Calculations on Ti(NH2) adsorbed on N/Ti-terminated TiN(100) with rev-vdW-DF2 yield a shortest bond from adsorbate Ti to surface N of 1.87 Å, a shortest bond from adsorbate Ti to surface Ti of 2.80 Å, a shortest bond from adsorbate N to surface Ti of 2.25 Å, a Ti-N bond length within the adsorbate of 2.01 Å and a longest N-H bond length within the adsorbate of 1.03 Å.